cubic SiC (#216), slip by 1/2[1-10] on the (111) plane, shuffle-set slip, in-plane biaxial strain of +2% (positive = tensile) | PBEsol on r2SCAN geometries (remark: not checked against measurements) | unstable stacking fault energy (also relaxed sideways) 3432 mJ/m²
tetragonal TiO2 (#136), slip on (101) with slip vector [10-1], interplanar spacing 0.76 Å at the slip plane | HSE06 on r2SCAN geometries (remark: not checked against measurements; the crystal is soft or unstable, so it depends on the cell's height) | unstable stacking fault energy (relaxed only along the normal) 2107 mJ/m²
cubic Au (#225), slip by 1/2[1-10] on the (111) plane | RPBE on r2SCAN geometries (remark: not checked against measurements) | unstable stacking fault energy (also relaxed sideways) 65.4 mJ/m²
cubic Ge (#227), slip by 1/6[11-2] on the (111) plane, glide set, 3% compressive strain normal to the slip plane, including the work done against the constant normal stress | PBEsol on r2SCAN geometries (remark: not checked against measurements) | unstable stacking fault energy (relaxed only along the normal) 1649 mJ/m² | fault energy after the whole slip (relaxed only along the normal) 88.6 mJ/m²
AlAs (F-43m), slip by 1/6[11-2] on (111), in the glide set, with 2×10²⁰ free electrons per cm³ | r2SCAN (remark: not checked against measurements) | unstable stacking fault energy (relaxed only along the normal) 1339 mJ/m² | fraction of the slip at the energy's maximum (relaxed only along the normal) 0.5 | greatest restoring stress (relaxed only along the normal) 18.80 GPa | fault energy after the whole slip (relaxed only along the normal) 32.6 mJ/m²
cubic GaP (#216), slip by 1/2[1-10] on the (110) plane | HSE06 on r2SCAN geometries (remark: not checked against measurements) | unstable stacking fault energy (relaxed only along the normal) 1918 mJ/m²
GaAs (P63mc), slip by 1/3[-12-10] on (10-10), between atomic planes 2.31 Å apart | LDA on r2SCAN geometries (remark: not checked against measurements) | unstable stacking fault energy (also relaxed sideways) 1089 mJ/m²